At the r²SCAN level, CoGaSn in No. 216 shows an average volume per atom of 17 Å3/atom. At the PBEsol level, SnSi3 in P3m1 (-2% uniaxial strain along [0001]) shows an energy relative to the unstrained structure of 4.717 meV atom⁻¹ and a uniaxial normal stress (compression negative) of -3.216 GPa. According to r²SCAN, β-cristobalite SiO2 in I-42d has a mass per unit volume of 2.215 g/cm³, a mean nearest-neighbour distance of 1.613 Å, a unit-cell parameter a of 4.960 Å, a unit cell dimension c of 7.324 Å and a mean O–neighbor distance (2 nearest neighbors) of 1.613 Å. Measurements on it find a = 5.07, c = 7.17 Å (β-cristobalite). Measurements on SiO2 (hexagonal) find a density of 2650 kg/m³ (298 K). At the PBEsol level, HfTiPd4Al2 in No. 187 (remark: without LO-TO splitting) shows a highest phonon wavenumber at q = 0 (without LO–TO splitting) of 337 1/cm. According to LDA, CaAg2Zn2 in I4/mmm has a formation energy from the elements of -0.2 eV atom⁻¹. At the PBEsol level, VGeSb in I4mm (on the lattice of VGeAs) shows a lowest ω_opt(Γ) (< 0 if imaginary) of 205.2 1/cm. At the r²SCAN level, TaSi3CGe3 in Pmm2 shows an average volume per atom of 19 Å3/atom. According to DD-r²SCANH, BaB2PbO6 in No. 148 (+3% biaxial strain in the (10-10) plane, other dimensions held) has a calculated band gap of 4.4 eV. At the HSE06 level, B2 CoZr in Pm-3m (remark: not the ground state; without LO-TO splitting) shows a highest phonon wavenumber at q = 0 (without LO–TO splitting) of 197 1/cm. According to rVV10, PtSe2O8 in C2/m (remark: doubtful: it relaxed to a cell whose proportions differ from the given one's by over 8%) has an incompressibility of 21 GPa. According to MACE-MPA-0 (machine-learned potential), Sr2TaNO3 in No. 63 has a lowest ω_opt(Γ) (< 0 if imaginary) of -75.83 1/cm. According to r²SCAN, Ti2CS in R3m has a formation energy from the elements of -1.4 eV atom⁻¹. At the HSE06 level, HgZn3Se2Te2 in Cm shows a mass per unit volume of 6.098 g/cm³, a mean nearest-neighbour distance of 2.542 Å, a unit-cell parameter a of 15.80 Å, a b of 4.261 Å, a unit cell dimension c of 7.398 Å and a β angle of the conventional unit cell of 117.7 °. According to HSE06, NiCoGa2 in No. 123 has a formation energy from the elements of -0.3 eV atom⁻¹. At the r²SCAN+D3(BJ) level, InGaO3 in Cmc21 (+1.5% uniaxial strain along [100], other dimensions held) shows a lowest ω_opt(Γ) (< 0 if imaginary) of 73.99 1/cm. According to rVV10, SnMoS3Te in P3m1 (remark: doubtful) has a D(E) averaged from about 0.2 eV below to about 0.2 eV above E_F of 0.366 states/eV per atom. According to LDA, LaAuIn5 in P4/mmm has an average volume per atom of 24 Å3/atom. At the HSE06 level, Ba4SiP in P4/mmm shows an incompressibility of 27 GPa. According to r²SCAN, Rb2PbCd2Se4 in No. 12 (+1% uniaxial strain along [010]) has an average volume per atom of 32 Å3/atom. At the r²SCAN level, Ag2CuTaTe4 in No. 111 shows a calculated minimum direct band gap of 1.806 eV. According to PBEsol, zinc metagermanate in No. 38 (+2.4% uniaxial strain along [010]) has an average volume per atom of 14 Å3/atom. According to HSE06+D3, Sb2Se2Te in No. 166 (+3% shear strain between [11-20] and [0001]) has a lowest ω_opt(Γ) (< 0 if imaginary) of 44.68 1/cm. According to LDA, CsInRuH6 in No. 149 has an ε_s of 13. According to r²SCAN, CdScAlSe3Te in P1 has a mass per unit volume of 4.399 g/cm³, a mean nearest-neighbour distance of 2.496 Å, a unit-cell parameter a of 5.868 Å, a b of 5.923 Å, a unit cell dimension c of 7.213 Å and a ⟨d_NN⟩ (Sc site, 4-fold coordination) of 2.634 Å.